Computed values

- OH-terminated α-cristobalite SiO2(101) bearing 4.9 single Si–OH groups per square nanometer, N atom (in C7H13HfN2; bonded to 2 H and Hf; accepting an H bond from O) of the adsorbed product of the step O-Hf(C5H5)(NMe2)2* + NH3 → O-Hf(C5H5)(NH2)(NMe2)* + HNMe2 (earlier: HfCp(NMe2)3 binds at O-H and loses NMe2 as HNMe2), surface coverage 0.61 nm⁻²: r2SCAN ΔSCF on r2SCAN+rVV10 geometries (remark: its lab check passed, but had no case like this; the product may have lower forms) N 1s XPS peak position on a binding-energy scale zeroed at the adsorbate-free surface's vacuum level and calibrated with one measured line 403.80 eV
- β-Si3N4 (0001) with surface densities of 6.0 nm⁻² for NH2 and 6.0 nm⁻² for NH, surface N atom (bonded to H and Si, and to Si of the adsorbate; donating an H bond to N; level with the adsorbate-free surface's top heavy atom) beside the adsorbed product of the step N-SiCl3* + H → N-SiCl2* + HCl (earlier: SiCl4 binds at N-H and loses Cl as HCl), surface coverage 0.67 nm⁻²: r2SCAN ΔSCF on r2SCAN+rVV10 geometries (remark: its lab check passed, but had no case like this; the product may have lower forms) N 1s XPS peak position on a binding-energy scale zeroed at the adsorbate-free surface's vacuum level and calibrated with one measured line 401.63 eV, N 1s BE shift from the substrate signal 1.21 eV, initial-state component of the N 1s binding energy shift with respect to the substrate line 0.99 eV, final-state contribution to the N 1s core-level shift relative to the substrate peak 0.22 eV